DFT results

gaseous Zr(C20H29)(C7H7) (C20H29 has SMILES c1c(C2CCCC2)c[c-](C2CCCC2)c1C1CCCC1, C7H7 has SMILES C1=CC=C[CH-]C=C1), from the crystal with space group Pna21, 8 formula units per primitive cell, an ordered model of a disordered crystal | r2SCAN on an unrelaxed geometry taken from a crystal | energy of S = 1 above S = 0: 185 kJ mol⁻¹